Calculated properties

Compound; Space group; Case; Method; Remark; Result; experiment
Cu(111)/HoHg(111) interface; -; -; r2SCAN+rVV10; -; "work of separation (WoS) 2.60 J m⁻²; minimum interfacial distance 2.63 Å; contact potential difference V_CPD 0.858 eV"; -
TaN(112̄0) (P6̄m2)/Ta₅Ge₃(101) interface; -; -; r2SCAN+rVV10; -; "work of separation (WoS) 4.53 J m⁻²; minimum interfacial distance 1.98 Å; contact potential difference V_CPD 0.800 eV"; -
CaF₂(110)/Sr₃V₂O₈(011̄2) interface; -; -; r2SCAN+rVV10 with HSE06 band edges; -; "valence band discontinuity ΔEv (positive if higher in the film) -2.46 eV; conduction band discontinuity ΔEc (positive if higher in the film) 1.80 eV"; -
KTaO₃(110)/UO₃(110) interface, coincidence cell 2; -; -; r2SCAN+rVV10 with HSE06 band edges; -; "valence band discontinuity ΔEv (positive if higher in the film) -0.432 eV; conduction band discontinuity ΔEc (positive if higher in the film) 0.660 eV"; -
InGaAs₂(110) with a Ni₂Si overlayer; -; -; r²SCAN; -; interfacial energy 1.38 J m⁻²; -
rhombohedral BiMgZnInO₆; R3; -; r²SCAN; -; "shear modulus of elasticity 69 GPa; E-modulus 179 GPa"; -
RhSi(110)/KTaO₃(110) interface; -; -; r2SCAN+rVV10 with HSE06 band edges; this method failed a lab check: a barrier's change between two metals on one substrate; "Schottky barrier Φn -0.237 eV; Schottky barrier Φp 3.67 eV"; -
trigonal Cu₂Mg₇S₈; P3̄m1; -; GGA-PBEsol; -; E_f -1.22 eV per atom; -
MgBr₂(0001)/Bi₂Te₂Se(0001) interface; -; -; r2SCAN+rVV10; -; "work of separation (WoS) 0.185 J m⁻²; minimum interfacial distance 3.77 Å; potential step due to the interface dipole -0.0625 eV"; -
tetragonal LaErIr₂ (1 1 3) surface; P4/mmm; -; GGA-PBEsol; -; surface energy 1.34 J m⁻²; -
PbSb₂O₆(101̄2)/SrTiO₃(100) interface; -; -; r2SCAN+rVV10; -; "work of separation (WoS) 1.47 J m⁻²; minimum interfacial distance 1.92 Å; potential step due to the interface dipole 0.408 eV"; -
R-3 Mo3Te4(01-12) on R-3m RbTmS2(0001); -; -; r2SCAN+rVV10 with HSE06 band edges; "this method failed a lab check: a barrier's change between two metals on one substrate; 4f levels left out"; "Schottky barrier Φn 2.90 eV; Schottky barrier Φp 0.280 eV"; -
P42/mnm MgF2(100) on P42/mnm TiO2(100), fit 2; -; -; r2SCAN+rVV10; -; "work of separation (WoS) 2.01 J m⁻²; minimum interfacial distance 2.03 Å; potential step due to the interface dipole 0.243 eV"; -
P4/mmm FePt(001) on Fd-3m ZnGa2O4(100); -; -; r2SCAN+rVV10; -; "minimum interfacial distance 1.94 Å; potential step due to the interface dipole -0.914 eV"; -
Zr6In2N; Fm-3m; (100) surface; r²SCAN; -; surface energy 1.56 J m⁻²; -
monoclinic ZnGaHfN₃; Cc; -; GGA-PBEsol; -; "volumetric mass density 7.80 g cm⁻³; decomposition energy (negative if stable) 91 meV/atom"; -
P2/c NiWO4(120) on P63/mmc BaNiO3(10-10); -; -; r2SCAN+rVV10 with HSE06 band edges; -; "valence band discontinuity ΔEv (positive if higher in the film) 0.147 eV; conduction band discontinuity ΔEc (positive if higher in the film) 0.837 eV"; -
CoAl(100)/LaP(100) interface; -; -; r2SCAN+rVV10; this method failed a lab check: work of separation; work of separation (WoS) 3.43 J m⁻²; -
ZnF₂(110)/LaOBr(001) interface, coincidence cell 2; -; -; r2SCAN+rVV10 with HSE06 band edges; -; "valence band discontinuity ΔEv (positive if higher in the film) -2.09 eV; conduction band discontinuity ΔEc (positive if higher in the film) -0.964 eV"; -
rhombohedral silicon(IV) oxide; R3̄m; -; r²SCAN; -; ion-clamped dielectric constant (r²SCAN) 2.11; SiO2 (amorphous): electronic permittivity 2.13
GaBO₃(101̄1)/AuBr(001) interface; -; -; r2SCAN+rVV10 with HSE06 band edges; -; "valence band discontinuity ΔEv (positive if higher in the film) -2.79 eV; conduction band discontinuity ΔEc (positive if higher in the film) 1.02 eV"; -
BaSiF₆(112̄0)/SnSe(100) (Pnma) interface; -; -; r2SCAN+rVV10 with HSE06 band edges; -; "valence band discontinuity ΔEv (positive if higher in the film) -5.68 eV; conduction band discontinuity ΔEc (positive if higher in the film) 3.65 eV"; -
tetragonal hafnium dioxide; -; -; r²SCAN; -; E_f -3.75 eV per atom; HfO2 (phase not stated): formation enthalpy -1113.7 kJ/mol
NaBr(110)/Dy₂O₂Te(103) interface; -; -; r2SCAN+rVV10; -; "work of separation (WoS) 0.454 J m⁻²; minimum interfacial distance 2.40 Å; potential step due to the interface dipole -0.676 eV"; -